Simulation summary

Compound, Symmetry, System, Method, Remark, Result, expt.
V_O near the orthorhombic HfO2(100)/amorphous SiO2 interface, -, "1.8 Å into the orthorhombic HfO2 from interface 1, total charge 0, reaction: the O vacancy + H2 → 2 H on its cations", HISS, "one path at one site in one model; an end point may not be fully relaxed; more than one step, with one saddle converged; not checked against measurements", apparent activation energy relative to the separated neutral site and gas-phase H2 0.65 eV, -
wurtzite aluminum nitride, "P6_3mc, no. 186", "carbon–lithium defect pair (C(N)–Li(Al)), charge 0, spin 1/2, about Cs symmetry, nucleus: Al with 3 N at 1.84 to 2.01 Å, 1 C at 1.90 Å and 2 Al at 2.53 Å, 1.9 Å from the atom with the most spin", PBEsol on HSE06 geometries, this charge is never the stable one, quadrupole coupling constant CQ(²⁷Al) 17.1 MHz; spin-up minus spin-down electron count in the atom's Voronoi cell 0.006 electrons, -
amorphous InGaZnO4 with 6.9 OH per nm², -, "band of the Hf-Cl stretch of Cl bonded to Hf (the lower in wavenumber of 2 such; one mode per cell) at the reacting site before the step O-H* + O-HfCl3* → (O)2HfCl2* + HCl (earlier: HfCl4 binds at O-H and loses Cl as HCl), 1.2 nm² cell", r2SCAN+rVV10, "such values missed their lab check in r2SCAN+rVV10; one small patch, and a learned potential made the glass; less sure, as it couples to atoms that were held", harmonic vibrational frequency 311 cm^-1; ω_harm (D in place of H) 311 cm^-1, -
fluorinated monoclinic HfO2(-111) with 18.3 × 10¹⁴ F atoms/cm², -, "recoil ejection of F from the surface, outermost F atom held by 1 F-Hf bond to the surface, recoil direction 25° from the outward normal with random open azimuth, 1.31 nm² cell, 0 K", HSE06 on r2SCAN geometries, not checked against measurements, ΔE for removal of neutral F to infinity (all atoms frozen) 6.90 eV, -
platinum dialuminide (PtAl2), "Fm-3m, no. 225", "fluorite-type, strain applied normal to the (110) planes, in-plane lattice constrained", PBEsol, -, tensile Cauchy stress σ at a strain of 1.2% 2.36 GPa; tensile Cauchy stress σ at a strain of 3% 5.77 GPa; tensile Cauchy stress σ at a strain of 6% 11.0 GPa; tensile Cauchy stress σ at a strain of 9% 15.7 GPa; tensile Cauchy stress σ at a strain of 12% 19.4 GPa; tensile Cauchy stress σ at a strain of 15% 22.1 GPa, -
clean Ti(0001), -, "surface Ti atom (bonded to 2 H and 9 Ti, and to 2 C and Si of the adsorbate; 0.5 Å above the adsorbate-free surface's top heavy atom) beside reacted SiMe3Cl (split into C3H7Si (on Ti), 2 × H (on Ti) and Cl (on Ti)), surface concentration Γ = 0.84 nm⁻²", RPBE ΔSCF on r2SCAN+rVV10 geometries, "its lab check passed, but had no case like this; other products may be lower", "Ti 2p3/2 core-level binding energy (CLBE, Fermi-level reference, aligned to one measured peak) 454.03 eV; binding energy offset of the titanium 2p3/2 photoemission peak from the substrate's own peak 0.30 eV", -
bare Mo(110), -, "band of the antisymmetric deformation of CH3 bonded to Al (2 modes per cell) at the reacting site after the step AlHMe2 → AlMe2* + H*, 1.1 nm² cell", r2SCAN+rVV10, not checked against measurements; the product may have lower forms, absolute IR intensity A per cell (E-field perpendicular to the surface) 1.0 km/mol, -
"In0.5Ga0.5As(110) slab, initially bare, with Cl surface coverage of 11.0 atoms per square nanometre", -, "reaction 1/2 Cl2(g) → Cl(surface), cell area 1.46 nm²", RPBE//r2SCAN+rVV10, "r2SCAN+rVV10 missed its lab check on metals; a rebuilt layer, which a real surface needn't reach; the alloy is an ordered stand-in", mean reaction energy between zero coverage and this coverage -1.28 eV; mean ΔE_rxn from 8.2 nm⁻² up to this coverage -1.05 eV, -
Si(001)–SiO2 interface model 3, -, O atom (bonded to 2 Si at 1.62 to 1.64 Å with an angle of 144°; 4.1 Å from the defect's centre; 0.6 Å into the amorphous SiO2 from the interface) at a Si vacancy with added H (charge 0; spin moment 1 μB; 3.0 Å into the Si from the interface) in a stack, HSE06 ΔSCF, atoms' shifts narrowly missed their lab check; one small model of the interface; the mean of any spin-split line; atoms move off their sites, O 1s CLS vs. mean BE inside defect-free a-SiO2 -0.81 eV, -
clean NiSi(010) slab (Miller indices referred to the Pnma cell with b shortest), -, "surface Si atom (bonded to 4 Ni and Si, and to Br of the adsorbate; 0.1 Å above the adsorbate-free surface's top heavy atom; one of 2 alike) beside reacted TiBr4 (split into Br3Ti (on Ni and Si) and Br (on Si)), surface concentration Γ = 0.89 nm⁻²", PBEsol ΔSCF on r2SCAN+rVV10 geometries, "its lab check passed, but had no case like this; the thin slab distorts; the surface is metastable, as it has a lower form; other products may be lower", "Si 2p3/2 core-level binding energy (CLBE, Fermi-level reference, aligned to one measured peak) 99.99 eV; binding energy offset of the silicon 2p3/2 photoemission peak from the substrate's own peak 0.22 eV", -
wurtzite GaN, P63mc, "Mn on Ga's site next to interstitial Be, charge +2, spin 2, about Cs symmetry, nucleus: Ga with 4 N at 1.92 to 1.95 Å, 3.24 Å from the atom with the most spin, mean of 2 alike", DD-PBE0 on HSE06 geometries, "the sign means little, as η is near 1", CQ(⁶⁹Ga) 6.40 MHz, -
indium arsenide (InAs), "F-43m, no. 216", with an isotropic external pressure maintained at 8 GPa, PBEsol, -, a 5.867 Å, "InAs (cubic, F-43m) at ambient pressure: a = 6.058 Å"